| Crystal | Theory | Calculated smallest direct band-gap energy Eg,dir [eV] |
|---|---|---|
| pyrite-type MgSe2 | DFT-HSE06 | 2.87 |